First-principles data

product complex of the gas-phase reaction Si(CH3)3(N(CH3)2) + HOSiH2OSiH2OH → Si(CH3)3(OSiH2OSiH2OH) + HN(CH3)2, singlet; path: proton relay through the neighboring OH; second reactant: a molecular model of a pair of neighbouring silanols; surface modeled: silica | PW6B95-D3(BJ)//ωB97X-D3(BJ) (remark: not checked against measurements) | relative enthalpy ΔH at 298 K (isolated reactants taken as zero) -128.0 kJ/mol
an intermediate of the gas-phase ligand exchange RhCl(CO)2 + SiH(CH3)3 → RhH(CO)2 + SiCl(CH3)3, singlet, whose only reacting bonds are the old Rh-Cl and the new Rh-H | ωB97M-V//ωB97X-D3(BJ) (remark: not checked against measurements) | relative enthalpy ΔH at 298 K (isolated reactants taken as zero) -100.0 kJ/mol
post-reactive complex for BCl$_3$ + Al(C$_2$H$_5$)$_3$ → BCl$_2$CH$_2$CH$_3$ + Al(C$_2$H$_5$)$_2$Cl (ligand exchange, gas phase), calculated as a singlet | PW6B95-D3(BJ)//ωB97X-D3(BJ) (remark: not checked against measurements) | relative enthalpy ΔH at 298 K (isolated reactants taken as zero) -175.9 kJ/mol
intermediate of the gas-phase ligand exchange Ni(CH2CHCH2)Cp + Al(CH3)2Cl → NiCpCl + Al(CH2CHCH2)(CH3)2, in the singlet state, with the new bonds and those yet to be cleaved | r2SCAN-D4//ωB97X-D3(BJ) (remark: not checked against measurements; spin-contaminated) | relative enthalpy ΔH at 298 K (isolated reactants taken as zero) -24.9 kJ/mol
post-reactive complex for TaCl$_5$ + AlH$_3$ → TaHCl$_4$ + AlH$_2$Cl (ligand exchange, gas phase), calculated as a singlet | ωB97M-V//ωB97X-D3(BJ) (remark: not checked against measurements) | relative enthalpy ΔH at 298 K (isolated reactants taken as zero) -155.7 kJ/mol
the reactant complex of the gas-phase oxidative addition Ru(dmbd)(CO)2 + Si2H6 → Ru(SiH3)2(dmbd)(CO)2, singlet; dmbd: 2,3-dimethylbutadiene | PW6B95-D3(BJ)//ωB97X-D3(BJ) (remark: not checked against measurements) | relative enthalpy ΔH at 298 K (isolated reactants taken as zero) -105.8 kJ/mol
post-reactive complex for AlH(CH$_3$)$_2$ + Si$_2$H$_6$ → AlH$_2$(CH$_3$) + CH$_3$SiH$_2$SiH$_3$ (ligand exchange, gas phase), calculated as a singlet | PBE0-D3(BJ)//ωB97X-D3(BJ) (remark: not checked against measurements) | relative enthalpy ΔH at 298 K (isolated reactants taken as zero) -29.7 kJ/mol
post-reactive complex for ZnCl$_2$ + AlH(CH$_3$)$_2$ → ZnHCl + Al(CH$_3$)$_2$Cl (ligand exchange, gas phase), calculated as a singlet | PW6B95-D3(BJ)//ωB97X-D3(BJ) (remark: not checked against measurements) | relative enthalpy ΔH at 298 K (isolated reactants taken as zero) -170.0 kJ/mol